* wurtzite ZnO (space group P63mc), -3% biaxial strain in the (10-10) plane: HSE06 (remark: doubtful) energy relative to the unstrained cell 13.19 meV/atom
* ZrLi2KCsSe4 (space group P2, no. 3), -3% uniaxial strain along [100], other dimensions held: r²SCAN energy relative to the unstrained cell 3.393 meV/atom, uniaxial stress, positive in tension -1.204 GPa
* ordered Ge0.5Si0.5C (space group P-6m2, no. 187), +1% uniaxial strain along [1-100]: r²SCAN+rVV10 energy relative to the unstrained cell 2.066 meV/atom, uniaxial stress, positive in tension 4.436 GPa
* CGe2Si5 (space group P3m1, no. 156), +0.75% shear strain between [11-20] and [1-100]: MACE-MPA-0 (machine-learned potential) energy relative to the unstrained cell 0.123 meV/atom, shear stress 0.281 GPa
* Ta2O5 (tantalum(V) oxide) (space group Pmmn, no. 59), +3% uniaxial strain along [010], other dimensions held: r²SCAN energy relative to the unstrained cell 13.93 meV/atom, uniaxial stress, positive in tension 10.12 GPa
* TaAg3SSe3 (space group R3m, no. 160), -2.25% biaxial strain in the (0001) plane: r²SCAN energy relative to the unstrained cell 2.569 meV/atom, mean in-plane stress, positive in tension -0.618 GPa
* 2H-barium nickel trioxide, +1.5% biaxial strain in the (10-10) plane: optB86b-vdW energy relative to the unstrained cell 3.376 meV/atom, mean in-plane stress, positive in tension 3.062 GPa
* ordered Al0.5In0.5GaNAs (space group Pm, no. 6), +3% biaxial strain in the (001) plane: r²SCAN+SOC energy relative to the unstrained cell 19.95 meV/atom, mean in-plane stress, positive in tension 5.993 GPa
* ordered Ge0.125Si0.875 (space group Cm, no. 8), -2.4% biaxial strain in the (001) plane: PBEsol+SOC energy relative to the unstrained cell 13.93 meV/atom, mean in-plane stress, positive in tension -4.683 GPa
* In3GaAsPSb2 (space group Cm), -0.5% biaxial strain in the (001) plane: PBEsol energy relative to the unstrained cell 0.402 meV/atom, mean in-plane stress, positive in tension -0.446 GPa
* ordered Sn0.5Ge0.5Se2 (space group C2/m, no. 12), -0.75% biaxial strain in the (100) plane: rVV10 energy relative to the unstrained cell 0.885 meV/atom, mean in-plane stress, positive in tension -0.700 GPa
* 4H-germanium (space group P63/mmc, no. 194), +1.2% biaxial strain in the (11-20) plane: PBEsol energy relative to the unstrained cell 3.158 meV/atom, mean in-plane stress, positive in tension 1.802 GPa
* Ag2BaGeSSe3 (space group P1, no. 1), +2% uniaxial strain along [100], other dimensions held: PET-OMat-S (machine-learned potential) energy relative to the unstrained cell 1.740 meV/atom, uniaxial stress, positive in tension 0.978 GPa
* Sc2S2Te (space group Immm), +1.5% biaxial strain in the (100) plane: PET-OMAD-S (machine-learned potential) energy relative to the unstrained cell 3.797 meV/atom, mean in-plane stress, positive in tension 1.637 GPa
* CsSrBiBr6 (space group P312), +0.8% biaxial strain in the (11-20) plane: PBEsol energy relative to the unstrained cell 0.155 meV/atom, mean in-plane stress, positive in tension 0.072 GPa
* GaBAs2 (space group P3m1), +2.4% biaxial strain in the (0001) plane: PET-OMAD-S+D3(BJ) (machine-learned potential) energy relative to the unstrained cell 12.37 meV/atom, mean in-plane stress, positive in tension 4.402 GPa
* ordered In0.4Ga0.6As0.4Sb0.6 (space group R3m, no. 160), +1% biaxial strain in the (10-10) plane, other dimensions held: PBEsol energy relative to the unstrained cell 2.095 meV/atom, mean in-plane stress, positive in tension 1.177 GPa
* YSF (yttrium sulfide fluoride) (space group Pnma, no. 62), -3% biaxial strain in the (001) plane, other dimensions held: r²SCAN+D3(BJ) energy relative to the unstrained cell 16.50 meV/atom, mean in-plane stress, positive in tension -4.685 GPa
* γ-gallium(II) selenide (space group R3m, no. 160), +1.6% uniaxial strain along [11-20]: r²SCAN+D3(BJ) energy relative to the unstrained cell 1.792 meV/atom, uniaxial stress, positive in tension 1.441 GPa
* tetragonal yttrium dicarbide (space group I4/mmm, no. 139), +2% biaxial strain in the (001) plane: PET-OMat-S (machine-learned potential) energy relative to the unstrained cell 8.022 meV/atom, mean in-plane stress, positive in tension 4.425 GPa
* ordered CdSn0.5Si0.5As2 (space group I-42m, no. 121), +1.2% uniaxial strain along [100]: MACE-MPA-0 (machine-learned potential) energy relative to the unstrained cell 0.367 meV/atom, uniaxial stress, positive in tension 0.370 GPa
* BaYCuS3 (barium yttrium copper sulfide) (space group Cmcm, no. 63), +2.25% shear strain between [001] and [010]: PBEsol energy relative to the unstrained cell 0.393 meV/atom, shear stress 0.262 GPa
* MgCO3 (magnesium carbonate) (space group P321, no. 150), -2% uniaxial strain along [0001]: PET-MAD-S 1.6 (machine-learned potential) energy relative to the unstrained cell 1.810 meV/atom, uniaxial stress, positive in tension -3.107 GPa
* Cu2SnTe3 (copper tin telluride) (space group Imm2, no. 44), +3% biaxial strain in the (010) plane, other dimensions held: HSE06 energy relative to the unstrained cell 17.13 meV/atom, mean in-plane stress, positive in tension 2.933 GPa
* Bi2Se3 (bismuth triselenide) (space group P21/m, no. 11), -1.5% biaxial strain in the (100) plane: r²SCAN+SOC energy relative to the unstrained cell 2.673 meV/atom, mean in-plane stress, positive in tension -0.903 GPa
* Al4GaN2P3 (space group I-4m2, no. 119), -3.6% biaxial strain in the (001) plane, other dimensions held: PET-OMat-S (machine-learned potential) energy relative to the unstrained cell 35.10 meV/atom, mean in-plane stress, positive in tension -10.52 GPa
* ordered Hg0.4Zn0.6Se0.8Te0.2 (space group R3m, no. 160), -0.5% biaxial strain in the (0001) plane: r²SCAN energy relative to the unstrained cell 0.402 meV/atom, mean in-plane stress, positive in tension -0.487 GPa
* Pd3Si2 (palladium silicide) (space group R-3m, no. 166), +2.4% biaxial strain in the (0001) plane: TM (remark: doubtful) energy relative to the unstrained cell 12.94 meV/atom
* Hg3Zn2Te5 (space group I-4m2), -1.2% uniaxial strain along [001]: r²SCAN energy relative to the unstrained cell 0.422 meV/atom, uniaxial stress, positive in tension -0.341 GPa
* Al6P5As (space group C222, no. 21), +2.4% uniaxial strain along [010], other dimensions held: GFN1-xTB (tight binding) energy relative to the unstrained cell 3.845 meV/atom, uniaxial stress, positive in tension 2.312 GPa
* AuGaSe2 (gold gallium selenide) (space group P42/m, no. 84), +2% biaxial strain in the (110) plane, other dimensions held: PBEsol energy relative to the unstrained cell 2.590 meV/atom, mean in-plane stress, positive in tension 0.684 GPa
* Al2PAs (space group P-4m2), -3% biaxial strain in the (110) plane, other dimensions held: GFN1-xTB (tight binding) energy relative to the unstrained cell 19.92 meV/atom, mean in-plane stress, positive in tension -5.332 GPa